Calculated properties

HSE predicts that ordered MgSe0.5Te0.5 [No. 156] (at 1.5 GPa) has a calculated VBM–CBM gap of 2.7 eV.